DFT results

r²SCAN gives Fe₃AuN [Pm-3m, cubic] a density of states within about 0.4 eV of the Fermi energy of 0.622 states/eV per atom, a spin polarisation in the vicinity of the Fermi level of -74.32 % and a maximum local spin moment of 2.754 μB.
r2SCAN+rVV10 predicts that a 2D slab of NbNi₂Te₂Se [P2₁/m, monoclinic] (2 monolayers) has a density of states within about 0.2 eV of the Fermi energy of 0.436 states/eV per atom.
GGA-PBEsol gives K₄CuAgSb₂ [C2/m, monoclinic] a compression modulus of 20 GPa.
r²SCAN predicts that the (001) face of CoPtSi₂ [P2₁, monoclinic] (4.7 Å thick) has a mean nearest-neighbor separation of 2.326 Å, a slab thickness between the outermost nuclei of 2.868 Å and a closest atom–atom distance of 2.291 Å.
LDA predicts that the (110) face of RhNi₄ [I4/m, tetragonal] (7.9 Å thick) has a net spin moment of 0.68 μB per atom.
HSE gives V₄CuTe₈ [F-43m, cubic] a net spin moment of 0.54 μB per atom.
r2SCAN+rVV10 gives the (110) surface of Cs2Ni3S4 [Fmmm] (10.1 Å film) an ionization potential (IP) of 3.62 eV.
r²SCAN gives a Mn substitutional on Nb (MnNb) (6-fold site) in Nb₃Si₂ [P4/mbm, tetragonal] (1 in every 18 substituted) a density of states within about 0.4 eV of the Fermi energy of 0.500 states/eV per atom, a spin polarisation in the vicinity of the Fermi level of -0.45 %, a total spin magnetic moment of the cell of 4.237 μB and a maximum local spin moment of 3.515 μB.
TM predicts that a neutral Mn-on-Ni antisite in Na2MnNiO4 [P2/m] (32-atom cell) has a total spin magnetic moment of the cell of 19 μB and a maximum local spin moment of 2.448 μB.
r²SCAN gives a neutral Li vacancy in LiBaBi [P63/mmc] (24-atom cell) (remark: doubtful) a total spin magnetic moment of the cell of 0.000 μB and a maximum local spin moment of 0.000 μB.
SevenNet-l3i5 (machine-learned potential) gives the (001) face of Ti₅Ru₆Sb [Immm, orthorhombic] (19.6 Å thick) a surface energy σ of 2.31 J/m².
PET-OMAD-S (machine-learned potential) predicts that Y₂HfGa₂ [P4/mbm, tetragonal] (remark: without LO-TO splitting) has a top zone-centre optical mode of 206 cm^-1.
MACE-MPA-0 (machine-learned potential) predicts that a neutral Au antisite on the Pd site (AuPd) in Pd₆AuIn₈ [R-3, rhombohedral] (vs. pure elements, 30 atoms/cell) has a formation energy of 0.65 eV.
AM05 gives Zr₂TaGe₂ [P4/mbm, tetragonal] a density of states within about 0.4 eV of the Fermi energy of 0.496 states/eV per atom.
r²SCAN predicts that a P substitutional on C (PC) in TlBC₄N₄ [C2/c, monoclinic] (1 in every 16 substituted) has an a-axis length of 9.954 Å, a b-axis length of 14.43 Å, a c of 7.107 Å, a mean dopant–nearest-neighbour distance of 1.521 Å and a change in average atomic volume of 2.745 %.
r²SCAN gives the neutral Mg vacancy (VMg) in CaMg₂Co₉ [R-3m, rhombohedral] (vs. pure elements, 36 atoms/cell) a formation energy of 2.51 eV.
vdW-DF2 gives a neutral Pd antisite on the Sn site (PdSn) (4-fold site) in Ba₂SrPd₄Sn₃ [P-4m2, tetragonal] (simulation box of 30 atoms) a density of states within about 0.4 eV of the Fermi energy of 0.581 states/eV per atom.
r2SCAN+SOC predicts that the neutral Ga vacancy (VGa) in HfRuPdGa [I-4m2, tetragonal] (simulation box of 32 atoms) has a density of states within about 0.4 eV of the Fermi energy of 0.368 states/eV per atom.
GGA-PBEsol predicts that P substituting for O in CaLa2O4 [Fd-3m] (1 in 16) has a total spin magnetic moment of the cell of 1 μB and a maximum local spin moment of 0.566 μB.
MACE-MPA-0 (machine-learned potential) predicts that the (110) face of Co₄Pt₅Zn [P4/mmm, tetragonal] (7.6 Å thick) has a surface energy σ of 1.92 J/m².
PBEsol+DMFT predicts that A15 Nb₃Te has a largest lasting magnetic moment of any d shell in the paramagnetic regime of 0.060 μB, a largest instantaneous d-shell magnetic moment of 1.736 μB and a quasiparticle mass enhancement factor m*/m_b of 1.102.
r²SCAN gives Cs₂CuBrCl₆ [I4/mmm, tetragonal] an a-axis length of 7.614 Å and a c of 10.65 Å.
GGA-PBEsol predicts that the (010) surface of ScNbO4 [C2/c] (5.2 Å film) (remark: doubtful: the cells may differ in a second way, such as a distortion that only some of them made, so their differences needn't come from the stated change) has an EA of 3.01 eV.
r²SCAN gives the (10-10) face of CaAuSb [P6₃mc, hexagonal] (12.1 Å thick) a mean nearest-neighbor separation of 2.835 Å, a slab thickness between the outermost nuclei of 10.80 Å and a closest atom–atom distance of 2.658 Å.